crystal  symmetry  theory  formation energy [eV per atom]
CaIrRuGe2  I-4m2  revTPSS  -0.61